Simulation summary

compound & system & method & remark & thermochemical threshold at 0 K [eV] \\
\hline
dissociative electron attachment to gas-phase MoH$_{2}$F yielding MoH$_{2}$⁻ + F & - & B2GP-PLYP-D3(BJ)//ωB97X-D3(BJ) & not checked against measurements & 4.27 \\
the gas-phase dissociative electron attachment e⁻ + NiI(NH2) → NiI + NH2⁻ & - & ωB97M-V//ωB97X-D3(BJ) & not checked against measurements & 2.12 \\
the gas-phase dissociative ionization e⁻ + SiMe3(NHMe) → SiMe2(NHMe) + CH3⁺ + 2 e⁻ & - & ωB97M-V//ωB97X-D3(BJ) & not checked against measurements & 13.70 \\
gas-phase dissociative ionization e⁻ + MoCl2(NCMe) → MoCl(NCMe) + Cl⁺ + 2 e⁻ & NCMe: acetonitrile & PBE0-D3(BJ)//ωB97X-D3(BJ) & not checked against measurements; a ground state's spin is unsure & 17.18 \\
gas-phase dissociative electron attachment e⁻ + PO(OMe) → P(OMe) + O⁻ & - & PBE0-D3(BJ)//ωB97X-D3(BJ) & not checked against measurements & 5.50 \\
gas-phase dissociative electron attachment e⁻ + SiH3(CH2Ph) → SiH2(CH2Ph) + H⁻ & - & r²SCAN-D4//ωB97X-D3(BJ) & not checked against measurements & 3.03 \\
electron-impact fragmentation of LaCl$_{2}$Br gas into the cation LaCl$_{2}$⁺ and the atomic anion Br⁻ & - & r²SCAN-D4//ωB97X-D3(BJ) & not checked against measurements & 7.27 \\
the gas-phase dissociative electron attachment e⁻ + NiBr → Ni⁻ + Br & - & B2GP-PLYP-D3(BJ)//ωB97X-D3(BJ) & not checked against measurements; includes a large, rough spin-orbit shift & 2.38 \\
dissociative ionization of gaseous NH$_{2}$Br into NH$_{2}$ + Br⁺ + 2 e⁻ by electron impact & - & PBE0-D3(BJ)//ωB97X-D3(BJ) & not checked against measurements & 13.88 \\
dissociative ionization of gaseous SeHBr into SeBr + H⁺ + 2 e⁻ by electron impact & - & PBE0-D3(BJ)//ωB97X-D3(BJ) & not checked against measurements & 16.52 \\
gas-phase dissociative electron attachment e⁻ + GaEt2 → GaEt + C2H5⁻ & - & PBE0-D3(BJ)//ωB97X-D3(BJ) & not checked against measurements & 1.66 \\
loss of H⁻ from ReO$_{2}$H on gas-phase electron attachment to leave neutral ReO$_{2}$ & - & B2GP-PLYP-D3(BJ)//ωB97X-D3(BJ) & not checked against measurements; a ground state's spin is unsure & 2.75 \\
electron-impact fragmentation of TaF$_{2}$ gas into the cation TaF⁺ and the atomic anion F⁻ & - & r²SCAN-D4//ωB97X-D3(BJ) & not checked against measurements; a ground state's spin is unsure & 11.00 \\
gas-phase dissociative electron attachment e⁻ + Ta(O)Me → TaMe + O⁻ & - & r²SCAN-D4//ωB97X-D3(BJ) & not checked against measurements & 6.90 \\
loss of F⁻ from CrO$_{2}$F on gas-phase electron attachment to leave neutral CrO$_{2}$ & - & ωB97M-V//ωB97X-D3(BJ) & not checked against measurements; the double hybrid and the other functionals disagree & 1.45 \\
gas-phase EI fragmentation pathway RhBr(CO)$_{3}$ + e⁻ → [RhBr(CO)$_{2}$]⁺ + CO + 2e⁻ & - & r²SCAN-D4//ωB97X-D3(BJ) & not checked against measurements & 10.63 \\